Calculated properties

Bi3InO6 (space group R-3), Zn replacing In (ZnIn) (site 2 of 2), 1 in 4
functional: LDA
total magnetization of the cell: 0.981 μB
largest local magnetic moment (spin contribution): 0.073 μB

Al3P2Sb (space group Imm2), neutral vacancy on the Al sublattice (VAl) (next to 2 P and 2 Sb), 54-atom cell, from the pure elements
functional: PET-OMat-S (machine-learned potential)
defect formation enthalpy ΔHf: 2.6 eV

Ba2SeH2 (space group P-3m1), (10-11) surface, 6.9 Å film
functional: PBEsol
E_surf: 0.7 J/m^2

NbCo (space group P63/mmc)
functional: PBEsol
average volume per atom: 14 Å³ per atom

Cs2BaI4 (010) surface (space group C2/m), 5.1 Å film
functional: HSE06
ionization potential (IP): 6.8 eV

Cd6SSe2Te3 (space group Cm), Mg replacing Cd (MgCd) (site 5 of 6), 1 in 18
functional: HSE06
calculated largest energy gap near the Fermi level: 1.275 eV
calculated HOMO-LUMO gap: 1.275 eV

Cd4Zn4Se7Te (space group Pm), Au replacing Zn (AuZn) (site 4 of 4), 1 in 8
functional: HSE12
remark: doubtful: a missing or small moment may come from starting with too little spin, or none
calculated largest energy gap near the Fermi level: 1.546 eV
total magnetization of the cell: 0.000 μB
largest local magnetic moment (spin contribution): 0.000 μB

Zr2PtGa2 (100) surface (space group P4/mbm), 6.5 Å film
functional: PBEsol
workfunction: 3.8 eV

Zn3Al2Zr3N8 (space group Cm), neutral vacancy on the Zr sublattice (VZr) (site 2 of 2), 32-atom cell, from the pure elements
functional: LDA
remark: doubtful: it includes the strain energy of another functional's geometry
defect formation enthalpy ΔHf: 10.5 eV

CuInSn (101) surface (space group P42/mmc), 14.6 Å film
functional: HSE12
remark: doubtful: it includes the strain energy of another functional's geometry
E_surf: 0.6 J/m^2

Ti2Co3Ni4Al5 (space group P4mm)
functional: HSE06
N(E) within ~0.4 eV of EF: 0.394 states/eV per atom

MgHgTe2 (space group I-42d)
functional: r2SCAN
lattice parameter a: 6.501 angstrom
lattice parameter c: 13.10 angstrom

IrGeSe (space group P21)
functional: HSE12s
electron effective mass m*: 0.93 m_0

Sc3RhGaAl2Ge2 (space group Amm2)
functional: r2SCAN
formation energy from the elements: -0.9 eV/atom

SrPd2SnAs (space group Cmme), Si replacing As (SiAs), 1 in 6
functional: PBEsol
N(E) within ~0.4 eV of EF: 0.492 states/eV per atom

Mn2Co4PbSb (space group P4/mmm)
functional: PBEsol
average volume per atom: 13 Å³ per atom

HfFe5 (space group F-43m)
functional: HSE06
average volume per atom: 14 Å³ per atom

CaPtSiGe2 (space group I4mm), Cd replacing Ca (CdCa), 1 in 5
functional: PET-MAD-S 1.6 (machine-learned potential)
substitution energy E_sub: 3.3 eV

K2Ge2F4ICl (space group Pm)
functional: LDA
remark: doubtful
hole eff. mass (directional harmonic avg.): 0.473 m_0

WCr4Al (space group F-43m), neutral vacancy on the W sublattice (VW), 24-atom cell
functional: PBEsol+DMFT
long-time d-shell moment in the paramagnet (maximum over sites): 0.223 μB
max. instantaneous d moment: 1.957 μB

CuIn2AsTe2 (space group F222)
functional: vdW-DF3-opt2
average volume per atom: 30 Å³ per atom

Hf3ZrS2Se6 (space group P3m1), Br replacing S (BrS) (site 1 of 2), 1 in 8
functional: r2SCAN+D3(BJ)
remark: doubtful: the moment doesn't fit the electron count, so bands are partly filled on this k-mesh
calculated largest energy gap near the Fermi level: 0.255 eV
calculated HOMO-LUMO gap: 0.000 eV

NaGaSi (space group P-3m1), Ca replacing Na (CaNa), 1 in 18
functional: AM05
calculated largest energy gap near the Fermi level: 0.205 eV
calculated HOMO-LUMO gap: 0.000 eV

YScIr (001) surface (space group Pnma), 8.6 Å film
functional: vdW-DF3-opt2
remark: doubtful: it includes the strain energy of another functional's geometry
E_surf: 1.3 J/m^2